Computed values

compound & space group & case & functional & remark & result \\
\hline
YbCuSb & P63/mmc, hexagonal & zinc on the copper site (Zn_Cu), 1 out of 8 & PBEsol & - & substitutional energy 0.4 eV \\
RbO4I & I41/a & (001) surface, 12.9 Å film & HSE06 & - & γ_surf 0.1 J/m2 \\
Ba2AuCu & Fm-3m & (110) surface, 11.0 Å film & HSE06 & doubtful: it includes the strain energy of another functional's geometry & γ_surf 0.4 J/m2 \\
Ga4TeS3 & P3m1, trigonal & neutral gallium vacancy (V_Ga) (site 1 of 4), periodic cell with 32 atoms & r²SCAN+D3(BJ)-ATM & doubtful: the moment doesn't fit the electron count, so bands are partly filled on this k-mesh & net magnetic moment of the simulation cell (spin only) 0.750 μ_B; highest spin magnetic moment among all atomic sites 0.062 μ_B \\
MnFe8 (110) & I4/mmm, tetragonal & 17.7-Å-thick slab & PBEsol & - & work function 5.0 eV \\
TiPtO4 & I41md & (110) surface, 13.8 Å film & vdW-DF2 & - & electron affinity 6.8 eV \\
Ru2CoCu & P-6m2 & neutral Cu-on-Co antisite, 36-atom cell, from the pure elements & MACE-MPA-0 (machine-learned potential) & - & E_form 0.4 eV \\
InGa5AlAs7 & Cm, monoclinic & selenium on the arsenic site (Se_As) (site 7 of 7), 1 out of 21 & r2SCAN & - & a-axis lattice constant 13.48 Å; unit cell dimension b 4.068 Å; lattice parameter c 12.20 Å; average distance from the dopant site to its 4 nearest neighbors 2.578 Å; change in cell volume per atom 1.106 % \\
TlAlPo2 & I4/mcm, tetragonal & - & HSE06 & - & calculated bandgap energy 0.7 eV \\
Pt9AuCu2 & P4/mmm, tetragonal & neutral platinum vacancy (V_Pt) (site 2 of 4), 48 atoms per supercell, pure elements as reference & r2SCAN & - & E_form 1.5 eV \\
Nb5Ru6Pt (001) & Immm, orthorhombic & 6.3-Å-thick slab & r2SCAN & - & ⟨dNN⟩ 2.617 Å; film thickness t from the outermost nuclear positions 4.629 Å; minimum atomic pair distance r_min 2.557 Å \\
PtNi3Al4 & I4/mmm, tetragonal & neutral aluminum vacancy (V_Al) (next to 6 Al, 6 Ni and 2 Pt), 32 atoms per supercell, pure elements as reference & HSE06 & doubtful: it includes the strain energy of another functional's geometry & E_form 2.5 eV \\